{"formula": "CaThBr6", "sg": "Pmma", "xc": "r2SCAN+D3(BJ)", "remark": "doubtful: a label or description may not fit the structure that was computed", "mean layer spacing [Å]": 12.24}